gaseous Hf(SiCl3)(NMe2)3, name: tris(dimethylamido)(trichlorosilyl)hafnium; ωB97M-V without VV10//ωB97X-D3(BJ) (remark: not checked against measurements); static isotropic electronic polarizability α$_{iso}$ 32.0 Å3
As substitutional at the Se site of freestanding single-layer 1T-HfSe$_{2}$; rev-vdW-DF2 (remark: such values missed their lab check); (+/−) thermodynamic transition level above the valence band edge -0.15 eV; (+/−) thermodynamic transition level below the conduction band edge 0.72 eV; ε(+1/-1) − E$_{vac}$ -5.85 eV
near-interface F-decorated C_Si defect in the polar-face SiO$_{2}$/4H-SiC stack, 0.8 Å into the 4H-SiC from interface 1, the Si face, (0001), of 4H-SiC against SiO2; hybrid DFT (HSE06) (remark: one site in one model); net spin magnetic moment in charge state -1 0.00 Bohr magnetons
the first intermediate in the aqueous cleavage of the Si-N bond of SiF3-NHBH2 (a cluster model of SiBN) by acid hydrolysis with H3O⁺, 3 further explicit waters, etchant at 1 mol/L, associative path; at this point: adduct; ωB97M-V/SMD//B3LYP-D4; Si-N Wiberg bond order (bond to the leaving group) 0.71; IAO partial charge of the central Si 2.02 e; leaving-nitrogen IAO charge -0.97 e; Wiberg index of the Si–O bond just formed 0.41
Ta(NtBu)(NEt2)3 adsorbed on bare wurtzite ZnO(10-10), coverage 0.54 per nm², intact; RPBE-D3//r²SCAN+rVV10 (remark: not checked against measurements); adsorption energy, defined as E(adsorbate/surface) − E(surface) − E(free adsorbate) -3.09 eV
process ZnCl(OAc)(g) + e⁻ → ZnCl(g) + OAc⁺(g, rearranged) + 2e⁻; CCSD(T)//ωB97X-D3(BJ) (remark: not checked against measurements); thermodynamic threshold energy at 0 K 12.30 eV
a-ZrO$_{2}$, reaction Zr-O + CH3OH → Zr-OCH3 + H-O of one molecule with one Zr-O bond, at one 2.01 Å bond picked for a low transition state, with the attacked Zr bonded to 7 O, and the leaving O to 2 Zr at an angle of 150° to the bond, in the product; r²SCAN+rVV10 (remark: a learned potential made the glass; other bonds change too; the molecule falls apart with no barrier); interatomic distance from the attacked Zr center to the leaving-group O 4.05 angstrom; d(Zr–O) between the attacked atom and the O from the molecule 2.31 angstrom; distance of the transferred hydrogen atom from the molecule's oxygen atom 2.09 angstrom; d(O_leaving–H_transferred) 0.97 angstrom
hydroxylated monoclinic HfO$_{2}$($\bar{1}$11) with 2.3×10¹⁴ cm⁻² terminal and 2.3×10¹⁴ cm⁻² bridging OH groups, reaction O-H* + V(NMe2)4 → O-V(NMe2)3* + HNMe2 (first ligand exchange), 1.31 nm² cell; RPBE//r²SCAN+rVV10 (remark: not checked against measurements); pre-reaction adsorption energy, negative when bound 1.08 eV; E(separated products) − E(separated reactants) 0.22 eV; reaction energy ΔE, separated reactants → separated products, at the most favorable site found -0.22 eV; energy of reaction from isolated reactants to adsorbed products, before any product desorbs 0.90 eV; ΔE$_{des}$ of the gaseous product -0.68 eV
decomposition of Ni(CO)* to Ni* + CO* on Al/Ni-terminated NiAl(110) pre-dosed with 4.3 Al(CH$_{3}$) per nm², 0.94 nm² cell; rev-vdW-DF2 (remark: the barrier may be too high, as the path starts above the reactants' lowest state); Ni-O bond length in the transition state (breaking bond) 2.30 angstrom; magnitude of the imaginary vibrational wavenumber at the saddle point, slab kept rigid 46 cm-1; net adsorbate charge at the transition state from Bader analysis -1.60 e; ZPE correction to the forward barrier -0.04 eV
one Se atom on free-standing monolayer h-BN with a Stone-Wales defect, the relaxed defect's two sides differ, and one is called the upper, at its deepest site; r²SCAN+rVV10 (remark: bonds of the sheet break open; new bonds form within the sheet; a lower site may be missing; the atom heals the defect); height h relative to the sheet's mid-plane (positive above) -2.16 angstrom; net Bader charge of selenium -0.20 e; m_Se within the PAW augmentation sphere 0.00 Bohr magnetons; distance d(Se–N) from the guest Se to the sheet's closest N 2.04 angstrom; displacement of the most displaced sheet atom 1.06 angstrom; total magnetic moment μ$_{tot}$ (spin contribution) 0.00 Bohr magnetons
SiH3SiH2SiH2 adsorbed on Si-terminated IrSi(011) (axes b < a < c) precovered with 4.4 PF3 per nm², 1.57 nm² cell; rev-vdW-DF2; sum of net atomic Bader charges over the adsorbate 0.81 e; ΔΦ$_{ads}$ -0.21 eV; maximum harmonic vibrational wavenumber of the adsorbate 2288 cm-1
α-quartz SiO2 (P3221), Ga on Si's site next to interstitial Na, charge +1, spin 1/2, about C1 symmetry, nucleus: Na with 6 O at 2.18 to 2.58 Å, part of the defect, 3.47 Å from the atom with the most spin; hybrid DFT (HSE06) (remark: HSE06, which gave the structure, may spread the hole too far); sodium-23 electric quadrupole coupling constant eQV_zz/h -5.52 MHz; η$_{EFG}$ 0.55; Voronoi atomic spin population ρ 0.000 electrons
amorphous In-Zn oxide (In:Zn = 5:1), O atom (bonded to 4 In; 2.86 Å from the defect) at an O vacancy (charge +2; the missing O was bonded to 2 In and 1 Zn; nearest metals Zn at 2.3 Å, In at 2.5 Å, In at 2.9 Å, Zn at 3.2 Å and In at 3.2 Å); HSE06 on r²SCAN geometries (remark: such values missed their lab check; a learned potential made the glass); ¹⁷O C_Q 4.40 MHz
hydroxylated MgO(111) surface (13.1 bridging OH/nm²), band of the Hf-O stretch of O bonded to Hf and three Mg (mixed with the Mg-O stretch of O bonded to Hf and three Mg; skeletal bend at Mg bonded to six O; one mode per cell) at the reacting site after the step O-H* + HfCl4 → O-HfCl3* + HCl, 0.9 nm² cell; DFT (PBEsol) (remark: such values missed their lab check in r2SCAN+rVV10; the product may have lower forms); vibrational frequency in the harmonic approximation 705 cm-1
metal-ferroelectric-metal stack of (001)-oriented P4mm PbTiO$_{3}$ and Ag(001) electrodes at zero bias, 16 cation planes thick, ending in TiO2 below and PbO above, fcc Ag strained to fit the film, abrupt single-domain model, polarized toward the top interface, reached by spontaneous reversal from the opposite polarity; r²SCAN+rVV10 (remark: not checked against measurements); mean bulk cation–anion polar displacement along the out-of-plane direction 0.41 angstrom
α-aluminium oxide, complex of a La-for-Al substitution and a La-for-Al substitution, charge -1, spin 1/2, about C1 symmetry, nucleus: Al with 6 O at 1.80 to 2.06 Å, 3.39 Å from the atom with the most spin; DD-PBE0 on HSE06 geometries (remark: the isotropic part lacks core polarization); a$_{iso}$(²⁷Al) 33.0 MHz; ²⁷Al anisotropic hyperfine constant b (A∥ = a + 2b) 1.32 MHz